{"compound": "InGaZnO4:V (R3m, 11.1% substitution on the Zn site, [V] = 1.4×10²¹ cm⁻³)", "system": "host crystal with unmixed Ga and Zn layers at its undoped r2SCAN lattice constants, regularly spaced neutral dopants, without spin-orbit effects", "method": "LAK on r2SCAN geometries", "remark": "not checked against measurements", "minority-channel V d-level centroid in the conduction band, E − E_VBM [eV]": 5.42, "lower edge of the minority-spin V d resonance in the conduction band relative to the valence band maximum [eV]": 5.16, "highest energy of the minority-spin V d-like states in the conduction band above the top of the valence band [eV]": 5.75, "filling fraction of the minority-spin V d level resonant with the conduction band [%]": 0.0, "V weight of the minority-spin V d level in the CB [%]": 61}